{"formula": "m-HfO2(001)/a-SiO2 heterostructure", "case": "Hf atom (bonded to 7 O at 2.06 to 2.25 Å; 2.7 Å from the defect's centre; 4.1 Å into the monoclinic HfO2 from the interface) at interstitial H (charge +1; 5.6 Å into the monoclinic HfO2 from the interface) in a stack", "xc": "HSE06", "remark": "one small model of the interface", "IAO atomic charge of hafnium in the electronic ground state [e]": 1.58}
{"formula": "HfO2/SiO2 on Si(110)", "case": "Hf atom (bonded to 5 O at 1.97 to 2.22 Å; 2.3 Å from the defect's centre; 1.4 Å into the amorphous HfO2 from the SiO2/HfO2 interface nearest the channel's upper face) at an O vacancy (charge 0; 0.6 Å into the amorphous SiO2 from the SiO2/HfO2 interface nearest the channel's upper face) in a stack", "xc": "HSE06", "remark": "one small model of the interface", "IAO atomic charge of hafnium in the electronic ground state [e]": 1.43}